DFT results

formula  space group  functional  remark  result
Mg3Ta2O8 (magnesium tantalum oxide)  C2/c  r2SCAN  -  EST (hole) 0.956 eV; depth of the hole polaron level 2.51 eV
CdSbP  C2  r2SCAN+rVV10  no self-trapped carrier was found  EST (hole) 0.00 eV
GaS  Pnnm  r2SCAN  no self-trapped carrier was found  EST (hole) 0.00 eV
Mg2ZnS3 (magnesium zinc sulfide)  Cc  r2SCAN+rVV10  no self-trapped carrier was found  EST (hole) 0.00 eV
Cu2BeSnTe4 (copper beryllium tin telluride)  I-4  r2SCAN  no self-trapped carrier was found  EST (hole) 0.00 eV
CdIn4Sb4Se  Cm  r2SCAN+rVV10  no self-trapped carrier was found  EST (hole) 0.00 eV
Pd3P2S8  P-3m1  r2SCAN+rVV10  no self-trapped carrier was found  EST (hole) 0.00 eV
MgZn7Se8 (magnesium zinc selenide)  F-43m  r2SCAN  no self-trapped carrier was found  EST (hole) 0.00 eV
rubidium tin tribromide  Pnma  r2SCAN+rVV10  -  EST (hole) 0.785 eV; depth of the hole polaron level 1.93 eV
AlTaO4  C2/m  r2SCAN  -  EST (hole) 0.717 eV; depth of the hole polaron level 2.12 eV
Cu2BeGeTe4  I-4  r2SCAN  no self-trapped carrier was found  EST (hole) 0.00 eV
MgZn4S5 (magnesium zinc sulfide)  P3m1  r2SCAN  no self-trapped carrier was found  EST (hole) 0.00 eV
In4SeS5  P3m1  r2SCAN+rVV10  no self-trapped carrier was found  EST (hole) 0.00 eV
YSbSe3  P21/m  r2SCAN+rVV10  no self-trapped carrier was found  EST (hole) 0.00 eV
rhombohedral Ba2BiSbO6  -  r2SCAN+rVV10  no self-trapped carrier was found  EST (hole) 0.00 eV
calcium wolframate  P2/c  r2SCAN  -  EST (hole) 0.811 eV; depth of the hole polaron level 2.15 eV